DFT results

PET-MAD-S 1.6+D3(BJ) (machine-learned potential) run on BaSrTiSe4 (P21/m), neutral titanium-site vacancy (VTi), pure-element reservoirs, 28-atom supercell finished: defect formation energy = 6.0 eV